Computed values

1. K3ScCr2S6 (space group C2/m): r2SCAN + spin-orbit coupling Cr orbital moment for magnetization along [0.47 0 1] -0.018 μ_B, Cr orbital moment for magnetization along [1 0 −0.11] -0.017 μ_B
2. tetragonal La₂CrRh₃As₄ (space group No. 115): r2SCAN + spin-orbit coupling μ_orb of La (spins ∥ c) -0.006 μ_B, μ_orb of Cr (spins ∥ c) -0.011 μ_B, chromium orbital moment m_orb for S ∥ a 0.002 μ_B
3. trigonal MnSnVF₆ (space group No. 163): r2SCAN + spin-orbit coupling μ_orb of Mn (spins ∥ c) 0.002 μ_B, orbital magnetic moment of manganese with spins along [1 −1 0] 0.002 μ_B
4. monoclinic Ni₂Pt₃Cu₄ (space group No. 12): r2SCAN + spin-orbit coupling Ni orbital moment for magnetization along the b axis 0.009 μ_B, Ni orbital moment for magnetization along [1 0 −0.90] 0.033 μ_B